DFT results

r²SCAN predicts that Ni2NbSb in P63/mmc has a states at the Fermi level of 0.24 per eV per atom.
r²SCAN gives tetragonal Rb2BaBi2O7 in I4/mmm a states at the Fermi level of 0.19 per eV per atom.
r2SCAN+rVV10 predicts that Ba2Ca2BiSbSe in I4mm has a volume of 37 Å³/atom.
r²SCAN predicts that orthorhombic ordered Ba0.5Ca0.5Ge2 in Immm has a unscreened plasma energy of free electrons of 4.76 eV, a least unscreened plasma energy over polarisations of 2.79 eV, a lowest plasmon of 12.14 eV, a sunlight absorbed by an opaque piece of 48 %, a daylight through a 10 nm film of 37 % and a width of hyperbolic range of 0.00 eV.
r²SCAN gives BaAsF5 in Pbcm a gap slope with pressure of 29.8 meV/GPa, a computed gap slope with log volume of -0.78 eV, a computed least direct gap slope with log volume of 0.09 eV and a hydrostatic bulk modulus of 26.1 GPa.
r²SCAN predicts that CuZn11Ga17 in Cm has a resistivity times mean free path along worst axis of 20.6 ×10⁻¹⁶ Ω m².
r²SCAN gives monoclinic NaLiZn2F8 in C2/m a nearest neighbours (Zn–F) of 1.84 Å, a nearest neighbours (Li–F) of 2.00 Å and a nearest neighbours (Na–F) of 2.18 Å.
r²SCAN gives η-Mo3Co3C a bulk modulus of 246 GPa.
r²SCAN gives tetragonal CaPd4Ag8 in I4/mmm a nearest neighbours (Pd–Ag) of 2.71 Å and a nearest neighbours (Ca–Ag) of 3.22 Å.
r²SCAN gives orthorhombic Cu3Au8In2 in Cmmm a states at the Fermi level of 0.31 per eV per atom.
r2SCAN+rVV10 gives Ba2InSnTe5 in Cmc21 a computed band gap with spin-orbit coupling of 0.00 eV.
r²SCAN gives La2PtCu3 in Pmm2 a nearest neighbours (Cu–Cu) of 2.43 Å, a nearest neighbours (Pt–Cu) of 2.56 Å, a nearest neighbours (La–Cu) of 3.11 Å and a nearest neighbours (La–Pt) of 3.13 Å.
r²SCAN predicts that Sr2Ru7O18 in P-1 has a mean Bader charge (Sr) of 1.70 e, a mean Bader charge (Ru) of 2.01 e and a mean Bader charge (O) of -0.97 e.
r2SCAN+U+rVV10 gives CsTi(C2O4)2·5H2O in P21/m a quadrupole coupling size (Ti) of 48.2 MHz and a highest NQR line (Ti) of 10.3 MHz.
r²SCAN gives ZrNbN2 in Pbcm a colour CIELAB (L*) of 68, a colour CIELAB (a*) of -2, a colour CIELAB (b*) of -3 and a colour CIELAB (C*) of 4.
r2SCAN+rVV10 predicts that orthorhombic SrLaAuSe3 in Cmcm has a shear modulus of 14.4 GPa, a Young's modulus of 39.4 GPa, a Poisson ratio of 0.37, a density of 6.82 g/cm³, a hydrostatic bulk modulus of 49.6 GPa and a universal anisotropy index of 15.
r²SCAN gives rhombohedral Hf2VFe3 in R-3m an elastic constant (C11) of 268 GPa, an elastic constant (C12) of 69.7 GPa, an elastic constant (C13) of 75.0 GPa, an elastic constant (C33) of 234 GPa, an elastic constant (C44) of 68.1 GPa and an elastic constant (C14) of 7.2 GPa.
r²SCAN predicts that tetragonal ZrTiZnAl in P4mm has a field gradient Vzz (Al) of -2.32 ×10²¹ V/m², a field gradient's asymmetry (Al) of 0.00, a quadrupole coupling size (Al) of 8.24 MHz and a highest NQR line (Al) of 2.47 MHz.
r²SCAN gives monoclinic Ca2Cd3O5 in C2/m a mean Bader basin volume (Ca) of 11.2 Å³, a mean Bader basin volume (Cd) of 14.4 Å³ and a mean Bader basin volume (O) of 13.4 Å³.
r2SCAN+U shifted to the HSE06 gap predicts that triclinic Cr(PO4)F in P-1 has a refractive index at 589 nm (at 13° from c) of 2.13, a refractive index at 589 nm (nearly perpendicular to the ac plane) of 2.93 and a refractive index at 589 nm (at 7° from a) of 3.36.
r²SCAN predicts that MoB2O6 in Ibam has an energy above hull of 95 meV/atom, a cohesive energy of 6.13 eV/atom and a density of 3.54 g/cm³.
r²SCAN predicts that orthorhombic CsCuMgF6 in Imma has a field gradient Vzz (Cs) of -0.30 ×10²¹ V/m², a field gradient's asymmetry (Cs) of 0.92, a quadrupole coupling size (Cs) of 0.025 MHz, a highest NQR line (Cs) of 0.005 MHz, a field gradient Vzz (Cu) of 4.69 ×10²¹ V/m² and a field gradient's asymmetry (Cu) of 0.14.
r2SCAN+rVV10 gives tetragonal Rb3TaCl7 in P4/mbm a mean Bader basin volume (Rb) of 29.3 Å³, a mean Bader basin volume (Ta) of 12.0 Å³ and a mean Bader basin volume (Cl) of 32.9 Å³.
r²SCAN gives rhombohedral Sc4Zr3TaN8 in R-3m a nearest neighbours (Ta–N) of 2.22 Å, a nearest neighbours (Sc–N) of 2.25 Å and a nearest neighbours (Zr–N) of 2.26 Å.